First-principles data

Formula  Method  Remark  Result
*SiHBr → *SiH + *Br over Mo(321)  harmonic transition-state theory on RPBE//rev-vdW-DF2  no saddle, as the path falls straight to the products  log10(k_1/s⁻¹), forward step, T = 200 °C 10.9; log10(k_1/s⁻¹), forward step, T = 300 °C 11.1; log10(k_1/s⁻¹), forward step, T = 400 °C 11.3; lg(k_rev/s⁻¹) at 300 °C, site-normalised, unit coverages 0.9
*CH3CH(CH3)CHC(CH3)CH3 → *CH3C(CH3)CHC(CH3)CH3 + *H over Ru(10-15)  harmonic transition-state theory on optB88-vdW//rev-vdW-DF2  the same calculation in rev-vdW-DF2 missed its lab check on barriers  log10(k_1/s⁻¹), forward step, T = 200 °C 12.2; log10(k_1/s⁻¹), forward step, T = 300 °C 12.5; log10(k_1/s⁻¹), forward step, T = 400 °C 12.6; lg(k_rev/s⁻¹) at 300 °C, site-normalised, unit coverages 5.8; base-10 logarithm of the reactive sticking coefficient at 300 °C 0.0
the reaction AlHF* → AlH* + F* on Ir(111)  harmonic transition-state theory on RPBE//rev-vdW-DF2  a bond is so stretched that an adsorbate may be little more than its pieces  log10(k_1/s⁻¹), forward step, T = 200 °C -15.1; log10(k_1/s⁻¹), forward step, T = 300 °C -10.3; log10(k_1/s⁻¹), forward step, T = 400 °C -6.9
the reaction COH* → CO* + H* on Si-terminated TaSi2(10-12)  harmonic transition-state theory on RPBE//rev-vdW-DF2  -  log10(k_1/s⁻¹), forward step, T = 200 °C 7.9; log10(k_1/s⁻¹), forward step, T = 300 °C 8.7; log10(k_1/s⁻¹), forward step, T = 400 °C 9.3; lg(k_rev/s⁻¹) at 300 °C, site-normalised, unit coverages -0.9
SiClI3* → SiClI2* + I* on the Si-terminated tetragonal MoSi2(112) surface  harmonic transition-state theory on RPBE//rev-vdW-DF2  an adsorbate has partly split; the saddle is mainly another motion than the bond's breaking; further bonds break past the saddle  log10(k_1/s⁻¹), forward step, T = 200 °C 10.7; log10(k_1/s⁻¹), forward step, T = 300 °C 11.0; log10(k_1/s⁻¹), forward step, T = 400 °C 11.3
the reaction Al(CH3CH(CH2)CH3)3Br* + TiBr3* → Al(CH3CH(CH2)CH3)2Br* + Ti(CH3CH(CH2)CH3)Br3* on Al-terminated γ-TiAl(110)  harmonic transition-state theory on r2SCAN+rVV10//rev-vdW-DF2  the same calculation in rev-vdW-DF2 missed its lab check on barriers; the energy of spin polarization is rev-vdW-DF2's; the slab's lower magnetic state isn't used  log₁₀(k_1/s⁻¹), forward step, per site with θ = 1 for each adsorbed reactant, T = 200 °C 3.6; log₁₀(k_1/s⁻¹), forward step, per site with θ = 1 for each adsorbed reactant, T = 300 °C 5.0; log₁₀(k_1/s⁻¹), forward step, per site with θ = 1 for each adsorbed reactant, T = 400 °C 6.1
*BHCl2 → *BCl2 + *H over Rh(111)  harmonic transition-state theory on optB88-vdW//rev-vdW-DF2  the same calculation in rev-vdW-DF2 missed its lab check on barriers  log10(k_1/s⁻¹), forward step, T = 200 °C 13.0; log10(k_1/s⁻¹), forward step, T = 300 °C 13.1; log10(k_1/s⁻¹), forward step, T = 400 °C 13.1; lg(k_rev/s⁻¹) at 300 °C, site-normalised, unit coverages 10.1; base-10 logarithm of the reactive sticking coefficient at 300 °C 0.0
the reaction SiH2Br2* → SiH2Br* + Br* on Si-terminated NbSi2(10-12)  harmonic transition-state theory on r2SCAN+rVV10//rev-vdW-DF2  the same calculation in rev-vdW-DF2 missed its lab check on barriers; it probably has a faster way to split  log10(k_1/s⁻¹), forward step, T = 200 °C 11.5; log10(k_1/s⁻¹), forward step, T = 300 °C 11.7; log10(k_1/s⁻¹), forward step, T = 400 °C 11.8; lg(k_rev/s⁻¹) at 300 °C, site-normalised, unit coverages 3.7; base-10 logarithm of the reactive sticking coefficient at 300 °C 0.0
*WOCl2 → *WCl2 + *O over W(110)  harmonic transition-state theory on rev-vdW-DF2  this method missed its lab check on barriers; no saddle, as the path falls straight to the products  log10(k_1/s⁻¹), forward step, T = 200 °C 8.7; log10(k_1/s⁻¹), forward step, T = 300 °C 9.3; log10(k_1/s⁻¹), forward step, T = 400 °C 9.7; lg(k_rev/s⁻¹) at 300 °C, site-normalised, unit coverages 1.7
splitting of surface-bound CH2NH into surface-bound CHNH and one hydrogen adatom on the (001) face of beta-Mo2N terminated by molybdenum and nitrogen  harmonic transition-state theory on optB88-vdW//rev-vdW-DF2  the same calculation in rev-vdW-DF2 missed its lab check on barriers  log10(k_1/s⁻¹), forward step, T = 200 °C 9.6; log10(k_1/s⁻¹), forward step, T = 300 °C 10.2; log10(k_1/s⁻¹), forward step, T = 400 °C 10.6; lg(k_rev/s⁻¹) at 300 °C, site-normalised, unit coverages 8.8; base-10 logarithm of the reactive sticking coefficient at 300 °C 0.0
splitting of the IrI adsorbate into iridium and iodine adatoms on the silicon-terminated (011) face of IrSi (unit-cell edges b < a < c)  harmonic transition-state theory on r2SCAN+rVV10//rev-vdW-DF2  the same calculation in rev-vdW-DF2 missed its lab check on barriers  log10(k_1/s⁻¹), forward step, T = 200 °C 6.1; log10(k_1/s⁻¹), forward step, T = 300 °C 7.2; log10(k_1/s⁻¹), forward step, T = 400 °C 8.0; lg(k_rev/s⁻¹) at 300 °C, site-normalised, unit coverages 12.6
the reaction Ta(CH3)Cl* → TaCl* + CH3* on N-terminated ε-TaN(10-11)  harmonic transition-state theory on rev-vdW-DF2  this method missed its lab check on barriers  log10(k_1/s⁻¹), forward step, T = 200 °C 6.8; log10(k_1/s⁻¹), forward step, T = 300 °C 7.9; log10(k_1/s⁻¹), forward step, T = 400 °C 8.7; lg(k_rev/s⁻¹) at 300 °C, site-normalised, unit coverages 7.7
the reaction TaF* → Ta* + F* on Al-terminated Al3Ta(110)  harmonic transition-state theory on optB88-vdW//rev-vdW-DF2  the same calculation in rev-vdW-DF2 missed its lab check on barriers  log10(k_1/s⁻¹), forward step, T = 200 °C 2.9; log10(k_1/s⁻¹), forward step, T = 300 °C 4.5; log10(k_1/s⁻¹), forward step, T = 400 °C 5.7; lg(k_rev/s⁻¹) at 300 °C, site-normalised, unit coverages 10.3
SiClF2* -> SiClF* + F* on RhSi(011) with the MnP structure, Si-terminated, in the b < a < c setting  harmonic transition-state theory on optB88-vdW//rev-vdW-DF2  the same calculation in rev-vdW-DF2 missed its lab check on barriers  log10(k_1/s⁻¹), forward step, T = 200 °C 10.1; log10(k_1/s⁻¹), forward step, T = 300 °C 10.5; log10(k_1/s⁻¹), forward step, T = 400 °C 10.8; lg(k_rev/s⁻¹) at 300 °C, site-normalised, unit coverages 7.2
CH3NH2(ads) → CH3NH(ads) + H(ads) on NiSi(010) (Ni/Si termination, b < a < c)  harmonic transition-state theory on r2SCAN+rVV10//rev-vdW-DF2  the same calculation in rev-vdW-DF2 missed its lab check on barriers  log10(k_1/s⁻¹), forward step, T = 200 °C 7.5; log10(k_1/s⁻¹), forward step, T = 300 °C 8.4; log10(k_1/s⁻¹), forward step, T = 400 °C 9.0; lg(k_rev/s⁻¹) at 300 °C, site-normalised, unit coverages 4.7; base-10 logarithm of the reactive sticking coefficient at 300 °C 0.0
the reaction Ti(C2H5)F3* → Ti(C2H4)F3* + H* on Al-terminated Al3Ti(110)  harmonic transition-state theory on rev-vdW-DF2  this method missed its lab check on barriers; the barrier may be too low, as DFT didn't follow the whole path  log10(k_1/s⁻¹), forward step, T = 200 °C 6.0; log10(k_1/s⁻¹), forward step, T = 300 °C 7.2; log10(k_1/s⁻¹), forward step, T = 400 °C 8.1; lg(k_rev/s⁻¹) at 300 °C, site-normalised, unit coverages 10.4